First-principles data

Compound & Symmetry & Theory & Remark & Energy of mixing from Ba and Li in the Im-3m structure [meV/atom] \\
\hline
BaLi & Pm-3m & DFT-r2SCAN & doubtful: it includes the strain energy of another functional's geometry & 20.44 \\